Simulation summary

PdNiGe2 (Pmn21, #31) / PET-OMat-S (machine-learned potential) / cell volume per atom 15.2 Å3/atom
Tl3GeF7 (P4/mbm, #127) / DFT (PBEsol) / cell volume per atom 17.0 Å3/atom
Pt3CoSi4 (Cmc21, #36) / PET-OMat-S (machine-learned potential) / cell volume per atom 14.4 Å3/atom
TiCo (Pm-3m, #221) / DFT (PBEsol) / cell volume per atom 12.7 Å3/atom
Bi4Se3S3 (P2/m) / vdW-DF-C09 / cell volume per atom 27.4 Å3/atom
K2Ga3 (I4/mmm, #139) / PET-MAD-S 1.6 (machine-learned potential) / cell volume per atom 27.0 Å3/atom
Pb4Sn2Sb2O13 (Imm2, #44) / SevenNet-l3i5 (machine-learned potential) / cell volume per atom 14.8 Å3/atom
Cu2TlTe2 (I4/mmm, #139) / SevenNet-0 (machine-learned potential) / cell volume per atom 25.1 Å3/atom